Calculated properties

We ran r2SCAN on monoclinic Ni-In compound Ni13In9 (No. 12) and found that its heat of formation is -0.13 eV per atom.
When triclinic scandium gallium ruthenium oxide Sc11Ga20RuO48 (No. 1) is calculated with r2SCAN, the heat of formation is -2.59 eV per atom.